{"compound": "D0a TaNi3", "method": "TM", "electronic density of states near the Fermi level (within about 0.4 eV) [states/eV per atom]": 0.621}
{"compound": "CrFeIrPt", "space_group": "Pmm2", "system": "1 + 1 superlattice", "method": "BEEF-vdW", "remark": "not the ground state", "electronic density of states near the Fermi level (within about 0.4 eV) [states/eV per atom]": 1.309, "spin polarisation in the vicinity of the Fermi level [%]": 6.20, "maximum atom-resolved spin moment [μ_B]": 2.913}
{"compound": "Zr4CN2", "space_group": "I-4m2", "method": "rev-vdW-DF2", "electronic density of states near the Fermi level (within about 0.4 eV) [states/eV per atom]": 0.526}
{"compound": "Cr4CoNiB4", "space_group": "Pmmm", "system": "1 + 1 superlattice", "method": "r2SCAN-L", "electronic density of states near the Fermi level (within about 0.4 eV) [states/eV per atom]": 0.715}
{"compound": "YGe3", "space_group": "Cmcm", "method": "AM05", "electronic density of states near the Fermi level (within about 0.4 eV) [states/eV per atom]": 0.321}
{"compound": "VAu2", "space_group": "Immm", "method": "DFT (PBEsol)", "electronic density of states near the Fermi level (within about 0.4 eV) [states/eV per atom]": 1.034, "spin polarisation in the vicinity of the Fermi level [%]": 64.42, "maximum atom-resolved spin moment [μ_B]": 1.496}
{"compound": "Ba2Cu3", "space_group": "R-3m", "method": "vdW-DF", "electronic density of states near the Fermi level (within about 0.4 eV) [states/eV per atom]": 0.523}
{"compound": "HfZrNi2Au2Al2", "space_group": "P-3m1", "system": "2 + 2 superlattice", "method": "r2SCAN-L", "electronic density of states near the Fermi level (within about 0.4 eV) [states/eV per atom]": 0.471}
{"compound": "VZnAlGa", "space_group": "I-4m2", "system": "1:1 superlattice", "method": "DFT (r2SCAN)", "electronic density of states near the Fermi level (within about 0.4 eV) [states/eV per atom]": 0.546}
{"compound": "Sc2AsS", "space_group": "R-3m", "method": "MS2", "electronic density of states near the Fermi level (within about 0.4 eV) [states/eV per atom]": 0.368}
{"compound": "Ti2AlO", "space_group": "P6_3/mmc", "method": "DFT (LDA)", "electronic density of states near the Fermi level (within about 0.4 eV) [states/eV per atom]": 0.605}
{"compound": "cubic VN", "method": "LAK", "electronic density of states near the Fermi level (within about 0.4 eV) [states/eV per atom]": 0.884}
{"compound": "Pd4AgAuSn2", "space_group": "P4/mmm", "system": "1 + 1 superlattice", "method": "SCAN", "electronic density of states near the Fermi level (within about 0.4 eV) [states/eV per atom]": 0.359}
{"compound": "TaSi", "space_group": "Pnma", "method": "WC", "electronic density of states near the Fermi level (within about 0.4 eV) [states/eV per atom]": 0.536}
{"compound": "Pd2AlGa", "space_group": "P4/mmm", "system": "2:2 superlattice", "method": "hybrid DFT (HSE06)", "electronic density of states near the Fermi level (within about 0.4 eV) [states/eV per atom]": 0.263, "ν_H": 0.382, "longitudinal sound velocity v_l (polycrystalline) [km/s]": 4.850, "polycrystalline transverse sound velocity [km/s]": 2.120, "elastic-constant Debye temperature T_D [K]": 292.8}
{"compound": "BaPt2CuAgAu", "space_group": "Pma2", "system": "2 + 2 superlattice", "method": "DFT (r2SCAN)", "electronic density of states near the Fermi level (within about 0.4 eV) [states/eV per atom]": 0.332}
{"compound": "Ta2Zr2In2AlGa", "space_group": "P4mm", "system": "3:3 superlattice", "method": "DFT (PBEsol)", "remark": "doubtful: differences from other cells or methods may come from unequal k-meshes, smearings or other settings", "electronic density of states near the Fermi level (within about 0.4 eV) [states/eV per atom]": 0.457}
{"compound": "Ni2TeSe6", "space_group": "P-31m", "method": "TASK", "electronic density of states near the Fermi level (within about 0.4 eV) [states/eV per atom]": 0.517}
{"compound": "MgAuB4", "space_group": "P6/mmm", "system": "2:2 superlattice", "method": "TM", "electronic density of states near the Fermi level (within about 0.4 eV) [states/eV per atom]": 0.274}
{"compound": "Cu3Ru3Ir2", "space_group": "P-6m2", "system": "1:1 superlattice", "method": "DFT (PBEsol)", "electronic density of states near the Fermi level (within about 0.4 eV) [states/eV per atom]": 1.197}
{"compound": "CdY3Al2", "space_group": "P4/mmm", "method": "HISS", "electronic density of states near the Fermi level (within about 0.4 eV) [states/eV per atom]": 0.369}
{"compound": "ScSe", "space_group": "P6_3/mmc", "method": "MS-PBEl", "electronic density of states near the Fermi level (within about 0.4 eV) [states/eV per atom]": 0.488}
{"compound": "ZnSbP", "space_group": "R3m", "method": "MS0", "electronic density of states near the Fermi level (within about 0.4 eV) [states/eV per atom]": 0.291}
{"compound": "Hf2Zr2C", "space_group": "P4/mmm", "system": "1 + 1 superlattice", "method": "SCAN", "electronic density of states near the Fermi level (within about 0.4 eV) [states/eV per atom]": 1.031}
{"compound": "Co4Fe2AlGa", "space_group": "P4/mmm", "system": "1:1 superlattice", "method": "DFT (LDA)", "electronic density of states near the Fermi level (within about 0.4 eV) [states/eV per atom]": 0.653, "spin polarisation in the vicinity of the Fermi level [%]": -32.99, "arithmetic mean of the Voigt and Reuss shear moduli [GPa]": 106.5, "Hill-averaged Young's modulus [GPa]": 276.9, "maximum atom-resolved spin moment [μ_B]": 2.676, "magnetocrystalline anisotropy energy (MAE, easy axis positive) [meV atom⁻¹]": 0.002}
{"compound": "Li2RuIrNi2Ga2", "space_group": "P-4m2", "system": "2:2 superlattice", "method": "DFT (r2SCAN)", "electronic density of states near the Fermi level (within about 0.4 eV) [states/eV per atom]": 0.530}
{"compound": "Y5C", "space_group": "R-3m", "method": "DFT (PBEsol)", "electronic density of states near the Fermi level (within about 0.4 eV) [states/eV per atom]": 1.169, "frequency of the highest optical mode at Γ in the computed cell [cm⁻¹]": 412.9}
{"compound": "Co4LiGaGe2", "space_group": "P4/mmm", "system": "1 + 1 superlattice", "method": "DFT (PBEsol)", "electronic density of states near the Fermi level (within about 0.4 eV) [states/eV per atom]": 0.604}
{"compound": "B27 TiSi", "method": "DFT (r2SCAN)", "electronic density of states near the Fermi level (within about 0.4 eV) [states/eV per atom]": 0.372}
{"compound": "YRh", "space_group": "P6_3/mmc", "method": "DFT (r2SCAN)", "electronic density of states near the Fermi level (within about 0.4 eV) [states/eV per atom]": 0.404}
{"compound": "ZrPd2Zn", "space_group": "P63/mmc", "method": "MVS", "electronic density of states near the Fermi level (within about 0.4 eV) [states/eV per atom]": 0.551}
{"compound": "WNbSe2S2", "space_group": "P-6m2", "system": "2 + 2 superlattice", "method": "rSCAN", "electronic density of states near the Fermi level (within about 0.4 eV) [states/eV per atom]": 0.451}